Computed values

* one Ni adatom at the triangular-microfaceted B step of the Pt(111) surface: transition-state theory on r2SCAN+rVV10 with PBEsol's prefactor (remark: this method missed its lab check on barriers; the slab's magnetism may be an artefact) rate per path of descending the step by a hop (25 °C) 92 s⁻¹, rate per path of descending the step by a hop (100 °C) 12000 s⁻¹, rate per path of descending the step by a hop (250 °C) 3.1e+06 s⁻¹, rate per path of descending the step by a hop (400 °C) 6.8e+07 s⁻¹